KBOF2 (P21/c)
functional: r²SCAN+rVV10
total (electronic + ionic) dielectric constant: 5.0

Li2Dy3O(BO3)3 (P1)
functional: DFT-r2SCAN
total (electronic + ionic) dielectric constant: 12.0

Na2PdC2 (P-3m1)
functional: DFT-r2SCAN
total (electronic + ionic) dielectric constant: 10.6

BiLi$_{3}$Br$_{3}$Cl$_{3}$ (No. 157)
functional: DFT-r2SCAN
total (electronic + ionic) dielectric constant: 6.8

Lu2Si2O7 (C2/m)
functional: DFT-r2SCAN
total (electronic + ionic) dielectric constant: 8.5

calcium zirconium fluoride CaZrF$_{6}$ (No. 84)
functional: DFT-PBEsol
total (electronic + ionic) dielectric constant: 22.0

barium mercury oxide BaHgO$_{2}$ (No. 166)
functional: DFT-r2SCAN
total (electronic + ionic) dielectric constant: 7.9

LiLuTi2O6 (R3)
functional: DFT-HSE06
total (electronic + ionic) dielectric constant: 23.8

GaBr$_{2}$O$_{6}$Cl (No. 1)
functional: DFT-r2SCAN
total (electronic + ionic) dielectric constant: 5.3

KN3 (C2/m)
functional: r²SCAN+rVV10
total (electronic + ionic) dielectric constant: 5.5
experiment: KN3 (I4/mcm): static permittivity 6.9

NaSi$_{2}$BO$_{6}$ (No. 78)
functional: DFT-r2SCAN
total (electronic + ionic) dielectric constant: 5.9

InBePO$_{4}$ (No. 33)
functional: r²SCAN+rVV10
total (electronic + ionic) dielectric constant: 19.9